compound & symmetry & theory & result \\
\hline
SnNiZr$_4$ & P4/mcc & r2SCAN meta-GGA & average net Bader charge per Zr atom 0.81 e; average net Bader charge per Ni atom -1.84 e; average net Bader charge per Sn atom -1.42 e \\
C12H10O4 & P-1 & r2SCAN+rVV10 & average net Bader charge per C atom 0.29 e; average net Bader charge per H atom 0.13 e; average net Bader charge per O atom -1.20 e \\
CaRb$_2$I$_2$Br$_2$ & I4/mmm & r2SCAN+rVV10 & average net Bader charge per Rb atom 0.86 e; average net Bader charge per Ca atom 1.53 e; average net Bader charge per I atom -0.81 e; average net Bader charge per Br atom -0.82 e \\
GaPt$_4$Ba$_2$Ge$_3$ & P$\bar{4}$m2 & r2SCAN meta-GGA & average net Bader charge per Ba atom 1.30 e; average net Bader charge per Pt atom -1.00 e; average net Bader charge per Ga atom 0.53 e; average net Bader charge per Ge atom 0.29 e \\
Tl$_2$LiRbTe$_2$ & Pmc2$_1$ & r2SCAN+rVV10 & average net Bader charge per Rb atom 0.76 e; average net Bader charge per Li atom 0.87 e; average net Bader charge per Tl atom 0.36 e; average net Bader charge per Te atom -1.17 e \\
BeCd$_3$O$_4$ & Pmn2$_1$ & r2SCAN meta-GGA & average net Bader charge per Cd atom 1.20 e; average net Bader charge per Be atom 1.76 e; average net Bader charge per O atom -1.34 e \\
C$_{12}$H$_{16}$Br$_2$CuN$_4$O$_4$ & P2$_1$/c & r2SCAN+rVV10 & average net Bader charge per N atom -1.33 e; average net Bader charge per H atom 0.32 e; average net Bader charge per Cu atom 1.23 e; average net Bader charge per C atom 0.43 e; average net Bader charge per O atom -1.21 e; average net Bader charge per Br atom -0.73 e \\
MnCuTeSe & R3m & r2SCAN+rVV10 & average net Bader charge per Cu atom 0.29 e; average net Bader charge per Mn atom 1.08 e; average net Bader charge per Te atom -0.38 e; average net Bader charge per Se atom -0.98 e \\
Li2LaAlH8 & P-1 & r2SCAN meta-GGA & average net Bader charge per Li atom 0.88 e; average net Bader charge per La atom 1.88 e; average net Bader charge per Al atom 2.34 e; average net Bader charge per H atom -0.75 e \\
PdZrSi$_3$ & P2/m & r2SCAN meta-GGA & average net Bader charge per Zr atom 1.59 e; average net Bader charge per Pd atom -1.47 e; average net Bader charge per Si atom -0.04 e \\
Mo$_{14}$WZr & Cmmm & r2SCAN meta-GGA & average net Bader charge per Zr atom 1.22 e; average net Bader charge per W atom -0.30 e; average net Bader charge per Mo atom -0.07 e \\
MoSrN$_3$ & P1 & r2SCAN meta-GGA & average net Bader charge per Sr atom 1.56 e; average net Bader charge per Mo atom 2.20 e; average net Bader charge per N atom -1.25 e \\
In$_9$Cu$_4$Y$_{11}$ & Cmmm & r2SCAN meta-GGA & average net Bader charge per Y atom 1.49 e; average net Bader charge per Cu atom -1.36 e; average net Bader charge per In atom -1.21 e \\
AuCu$_4$Er & F$\bar{4}$3m & r2SCAN meta-GGA & average net Bader charge per Er atom 1.63 e; average net Bader charge per Cu atom -0.19 e; average net Bader charge per Au atom -0.86 e \\
GaPd$_8$Mn$_2$ & Immm & r2SCAN meta-GGA & average net Bader charge per Mn atom 0.93 e; average net Bader charge per Pd atom -0.32 e; average net Bader charge per Ga atom 0.67 e \\
In$_3$ZnAg$_6$ & P2$_1$/m & r2SCAN meta-GGA & average net Bader charge per Ag atom -0.20 e; average net Bader charge per Zn atom 0.24 e; average net Bader charge per In atom 0.31 e \\
BiMg$_{15}$ & P$\bar{6}$m2 & r2SCAN meta-GGA & average net Bader charge per Bi atom -2.56 e \\
AuY$_4$Te$_2$S & P2/m & r2SCAN+rVV10 & average net Bader charge per Y atom 1.73 e; average net Bader charge per Au atom -2.34 e; average net Bader charge per Te atom -1.46 e; average net Bader charge per S atom -1.67 e \\
Ga$_2$Np & P6/mmm & r2SCAN meta-GGA & average net Bader charge per Np atom 1.35 e; average net Bader charge per Ga atom -0.68 e \\
NbSeS & P-6m2 & r2SCAN+rVV10 & average net Bader charge per Nb atom 1.63 e; average net Bader charge per Se atom -0.73 e; average net Bader charge per S atom -0.90 e \\
Ca$_3$Se$_2$O$_6$Cl$_2$ & C2 & r2SCAN meta-GGA & average net Bader charge per Ca atom 1.65 e; average net Bader charge per Se atom 2.06 e; average net Bader charge per Cl atom -0.82 e; average net Bader charge per O atom -1.24 e \\
ZnCeN$_2$ & R$\bar{3}$m & r2SCAN meta-GGA & average net Bader charge per Ce atom 2.14 e; average net Bader charge per Zn atom 0.84 e; average net Bader charge per N atom -1.49 e \\